First-principles data

1. pyrite-type PdN2: hybrid DFT (HSE06) (remark: doubtful) computed band gap 0.63 eV
2. Ta2WCu (space group P4/mmm): HSE03 computed band gap 0.00 eV
3. Sn4Ir4In2Ba (space group I-42m): hybrid DFT (HSE06) computed band gap 0.42 eV
4. In6Cu7 (10-11) (space group R-3m), 4.4 Å slab: HSEsol computed band gap 0.00 eV
5. IrNbMg2 (110) (space group F-43m), 18.0 Å slab: DFT (PBEsol) computed band gap 0.00 eV
6. MnKCl3 (space group P4/mbm): DD-r2SCANH (remark: not the ground state) computed band gap 5.55 eV
7. PdPS (space group P213), (001) surface, 14.5 Å film: rMS-RPBEl computed band gap 0.00 eV; vs measured: bulk PdPS (Pbcn): band gap 1.4 eV (single crystal, 300 to 450 K, thermal gap, twice the activation energy, resistivity vs temperature)
8. Al2CuAu4Mg (10-10) (space group R-3m), 3.9 Å slab: hybrid DFT (HSE06) computed band gap 0.00 eV
9. Y2PdGe2 (space group P4/mbm), (100) surface, 6.8 Å film: optB88-vdW computed band gap 0.00 eV
10. Sc2CF2 (space group P-3m1): DFT (LDA) computed band gap 0.91 eV
11. VTe5 (space group Cmcm), 2D slab, layer count 2: r2SCAN+D3(BJ) computed band gap 0.00 eV
12. Nb3ZrC3 (11-20) (space group R3m), 7.9 Å slab: HISS computed band gap 0.00 eV
13. RhAuGeSe4 (space group Imma): evGW0@r2SCAN (remark: doubtful) computed band gap 0.66 eV
14. Ga2MoTa3C2 (space group P3m1): HISS+SOC computed band gap 0.00 eV
15. Cu2AuLa (space group Cmcm): DFT (r2SCAN) computed band gap 0.00 eV
16. Sc5PS4 (010) (space group Immm), 10.3 Å slab: hybrid DFT (HSE06) computed band gap 0.00 eV
17. Ti2N2O (space group Cmc2_1): hybrid DFT (HSE06) computed band gap 3.24 eV
18. CuClI (100) (space group P-1), 8.1 Å slab: HISS computed band gap 0.00 eV
19. Cd4HgSe2Te3 (space group R3m), (010) surface, 4.5 Å film: HSEsol computed band gap 2.52 eV
20. Ba3PbO4 (space group P4mm): PBEsol+D3 computed band gap 2.18 eV
21. PbKF2Br (space group Cmcm): hybrid DFT (HSE06) computed band gap 5.12 eV
22. CuNiF6 (11-20) (space group R-3), 7.3 Å slab: r2SCAN+rVV10 (remark: doubtful) computed band gap 0.35 eV
23. AlPt2Mn, (110)-oriented film, ≈12-Å-thick layer: hybrid DFT (HSE06) (remark: not the ground state) computed band gap 0.00 eV
24. SnPtLu (10-10) (space group P-62m), 6.4 Å slab: vdW-DF2 computed band gap 0.00 eV
25. Ti5GeSb2 (101) (space group I4/mcm), 4.6 Å slab: hybrid DFT (HSE06) computed band gap 0.00 eV
26. VMo3Ru12 (space group Imm2): DFT (r2SCAN) computed band gap 0.00 eV
27. ordered In0.5Ga0.5Te (101) (space group I4/mcm), 10.4 Å slab: HISS computed band gap 0.33 eV
28. InAl3SbTe3 (space group Immm): WC computed band gap 0.00 eV
29. Sc3Te4 (110) (space group C2/m), 11.6 Å slab: HSE12 computed band gap 0.00 eV
30. Rb2SrSn2Se4 (space group C2/m), (010) surface, 8.4 Å film: r2SCAN+D3(BJ)-ATM computed band gap 1.52 eV
31. AlFe5V4 (space group P4/mmm): DFT (PBEsol) computed band gap 0.00 eV
32. ordered In0.75Ga0.25Te0.25Se0.75 (space group Pm), 2D slab, 1L: HSE06+D3(BJ) computed band gap 2.40 eV